Calculations on a defect pair of Sc substituting for Si and Mg substituting for Si (Sc(Si)–Mg(Si)) in 4H-carborundum (4H polytype, charge 0, spin 3/2, on the hexagonal site of Si and the quasi-cubic site of Si, about Cs symmetry, nucleus: C with 3 Si at 1.88 to 1.89 Å and 1 Mg at 2.12 Å, 3.55 Å from the atom with the most spin) with HSE (remark: the ground state is unsure) yield an isotropic ¹³C hyperfine coupling constant of 14.4 MHz, a ¹³C anisotropic hyperfine parameter b (A∥ = a + 2b) of 15.0 MHz, a N↑ − N↓ in the atom's Voronoi cell of 0.485 electrons, a l = 0 projected spin population in the atom's PAW sphere of 0.015 electrons and a PAW-sphere p spin population of the atom of 0.265 electrons.